First-principles data

Crystal & Space group & System & Theory & Result \\
\hline
PtRhMo$_4$Nb$_2$ & Pmmm, #47 & - & rMS-RPBEl & DOS near E$_F$ (about ±0.2 eV) 1.273 states/eV per atom \\
ZrTl$_2$Cl$_4$IBr & Cm, #8 & under biaxial strain of +4.5% in the (001) plane & r²SCAN & atomic volume 34 Å3/atom \\
CdK$_4$P$_2$ & R$\bar{3}$m, #166 & - & PBEsol+D3 & formation enthalpy -0.3 eV per atom \\
AlZnMoTi & Pmmm, #47 & - & HSE & DOS near E$_F$ (about ±0.2 eV) 0.309 states/eV per atom; Fermi velocity averaged over the Fermi surface 6.051 10⁵ m/s \\
NiLi & R$\bar{3}$m, #166 & in the MgNi lattice & HSE & computed electronic band gap 0.0 eV \\
Ni$_2$ZrP$_2$ & I4/mmm, #139 & under biaxial strain of -0.5% in the (100) plane & HSE & computed electronic band gap 0.0 eV \\
CsNCO & R3m, #160 & - & WC & bulk modulus 15 GPa \\
Cu$_2$Ni$_3$La & P6/mmm, #191 & - & GGA-PBEsol & lowest optical phonon frequency at Γ (imaginary shown as negative) 53.80 cm-1 \\